DFT results

Formula	Symmetry	Case	Method	Remark	Result
Ta5Co	C2/m	(100) surface, 14.4 Å film	N12	-	electronic density of states near the Fermi level (within about 0.2 eV) 1.105 states/eV per atom
CaPdPtGe₂	I-4m2	-	MGGAC	-	electronic density of states near the Fermi level (within about 0.2 eV) 0.479 states/eV per atom
HfPt₂Au	-	film with its surfaces parallel to the (110) planes, about 12 Å thick, with Pd for the outermost Au	r2SCAN	-	electronic density of states near the Fermi level (within about 0.2 eV) 0.305 states/eV per atom
CdO	P6₃/mmc	-	PBEsol	-	electronic density of states near the Fermi level (within about 0.2 eV) 0.152 states/eV per atom; Fermi velocity averaged over the Fermi surface 1.739 10⁵ m/s
YFe₄Ge₂	-	film with its surfaces parallel to the (100) planes, about 7 Å thick, with Si for the outermost Ge	BEEF-vdW	-	electronic density of states near the Fermi level (within about 0.2 eV) 0.914 states/eV per atom; spin polarization around the Fermi energy -16.81 %; largest single-site spin moment (m_max) 2.084 Bohr magnetons
Ni₅Ga₆(001) surface	Immm	5.9 Å film	PBEsol	-	electronic density of states near the Fermi level (within about 0.2 eV) 0.572 states/eV per atom
TiMoCu	P4/nmm	-	r2SCAN	-	electronic density of states near the Fermi level (within about 0.2 eV) 0.484 states/eV per atom
Ti₄In(010) surface	Immm	7.8 Å film	BLYP	-	electronic density of states near the Fermi level (within about 0.2 eV) 1.870 states/eV per atom
Ca₂YGa₆(10-10) surface	P6/mmm	6.3 Å film	PBEsol	doubtful	electronic density of states near the Fermi level (within about 0.2 eV) 0.672 states/eV per atom
Au₃In₃Sn₂	-	film with its surfaces parallel to the (110) planes, about 10 Å thick ({110} on the underlying tetragonal axes)	OFR2	-	electronic density of states near the Fermi level (within about 0.2 eV) 0.386 states/eV per atom
IrIn₅(100) surface	I4/mcm	3.5 Å film	optB88-vdW	-	electronic density of states near the Fermi level (within about 0.2 eV) 0.497 states/eV per atom
La₆Sn₃O₂(101) surface	I4/mmm	9.5 Å film	r2SCAN	-	electronic density of states near the Fermi level (within about 0.2 eV) 0.794 states/eV per atom
CaLaNiCu	Amm2	(110) surface, 7.1 Å film	HSE06	-	electronic density of states near the Fermi level (within about 0.2 eV) 0.473 states/eV per atom
Sc₆RuP₂(10-10) surface	P-62m	6.2 Å film	HSEsol+SOC	-	electronic density of states near the Fermi level (within about 0.2 eV) 0.757 states/eV per atom
Sc₂ZnGa	Fm-3m	-	WC	-	electronic density of states near the Fermi level (within about 0.2 eV) 0.682 states/eV per atom; Fermi velocity averaged over the Fermi surface 3.064 10⁵ m/s
YTaAl(100) surface	P4/nmm	8.1 Å film	PBEsol	-	electronic density of states near the Fermi level (within about 0.2 eV) 1.070 states/eV per atom
NiBi(100) surface	Cmcm	7.4 Å film	PBEsol	-	electronic density of states near the Fermi level (within about 0.2 eV) 0.794 states/eV per atom
TiRh	Cmcm	-	LDA (VWN)	-	electronic density of states near the Fermi level (within about 0.2 eV) 0.637 states/eV per atom
Ba₂SrZn₂Ga₂(11-20) surface	R-3m	9.0 Å film	optB88-vdW	-	electronic density of states near the Fermi level (within about 0.2 eV) 0.810 states/eV per atom
Ti₆RuFe(100) surface	I4/mmm	10.6 Å film	r2SCAN	-	electronic density of states near the Fermi level (within about 0.2 eV) 1.077 states/eV per atom
Cs₂TcBr₄I₂(100) surface	I4/mmm	15.5 Å film	HISS	-	electronic density of states near the Fermi level (within about 0.2 eV) 0.504 states/eV per atom
Zr₆N₅O(010) surface	C2/m	4.8 Å film	BLYP	-	electronic density of states near the Fermi level (within about 0.2 eV) 0.734 states/eV per atom
trigonal BaSi2	P-3m1	(10-11) surface, 11.6 Å film	r2SCAN	-	electronic density of states near the Fermi level (within about 0.2 eV) 0.398 states/eV per atom
LiCrSe₂	-	film with its surfaces parallel to the (11-20) planes, about 7 Å thick ({110} on the underlying cubic axes), with K for the outermost Li	r2SCAN	-	electronic density of states near the Fermi level (within about 0.2 eV) 0.151 states/eV per atom; spin polarization around the Fermi energy 100 %; largest single-site spin moment (m_max) 3.155 Bohr magnetons